Calculated properties

r2SCAN run on TiBaO3(110) (space group P4mm), tetragonal perovskite structure, 16.8 Å slab, relaxed in the 1×1 cell, a cut that shares one atomic plane's atoms between the two sides, with O outermost on both sides (remark: in r2SCAN the structure is unstable, or nearly so, even before it's strained; may depend on the slab's thickness; may be a surface state) finished: depth of the highest filled level below the vacuum level = 5.96 eV